{"compound": "zinc-blende GaAs", "system": "phosphorus dopant on a gallium site", "method": "hybrid DFT (HSE06)", "shortest P–As bond length, q = 0 [Å]": 2.42, "off-center displacement of P (charge state 0) [Å]": 0.20}